Calculated properties

Compound; Symmetry; Case; Functional; Remark; Result
BiZr2O2(1 0 3); I4/mmm; -; DFT-r2SCAN; -; work function 3.52 eV
PtSe; R-3m; -; r2SCAN+rVV10; -; "shear modulus 30 GPa; Young's modulus 80 GPa"
Y4CN; Imma; -; r2SCAN+rVV10; -; volume 21.7 Å³ per atom
Y4As3; R-3m; -; r2SCAN+rVV10; -; formation energy -1.51 eV per atom
GaRuO4; P21/c; neutral O vacancy (V_O); DFT-r2SCAN; -; change of the net moment by a vacancy 0.02 μB
Y5In2O; Pnma; -; r2SCAN+rVV10; -; "elongation of the equilibrium shape 1.04; flatness of the equilibrium shape 1.05; share of the equilibrium shape on its main form of face 16 %; mean surface energy of the equilibrium shape 1.157 J/m²; formation energy of a 5 nm particle -0.883 eV per atom; sphericity of the equilibrium shape 0.96"
LaAl12O19; P63mc; -; DFT-r2SCAN; the magnetic order is undecided; magnetic moment 0.02 μB per atom
Ba2MgTi3O9; P4/mmm; -; r2SCAN+rVV10, averaged at 300 K; -; mean hole mass 2.19 mₑ
defect chalcopyrite HgGa2Te4; -; -; r2SCAN+rVV10; -; magnetic moment 0.00 μB per atom
Sc3SiN; P4/mbm; -; DFT-r2SCAN; -; "largest atomic moment 0.14 μB; magnetisation 0.10 T; size of the spin polarisation at Fermi level 15 %; lead of parallel spins over the best other order 9 meV per magnetic atom"
SrZn2O3; Pnma; -; DFT-r2SCAN; -; formation energy -2.02 eV per atom
ordered Hf0.5Zr0.5Rh; Fm-3m; -; DFT-r2SCAN; -; "density 11.32 g/cm³; energy above competing phases 94 meV/atom; cohesive energy 6.57 eV/atom; states at Fermi level 0.90 per eV per atom"